{"formula": "TiAlO3", "sg": "R3c", "xc": "PBEsol", "density [g/cm³]": 4.299, "average nearest-neighbor distance ⟨d_NN⟩ [Å]": 1.900, "unit-cell parameter a [Å]": 4.963, "c-axis lattice parameter [Å]": 13.34, "average distance between Ti and its 6 nearest neighbours [Å]": 2.041}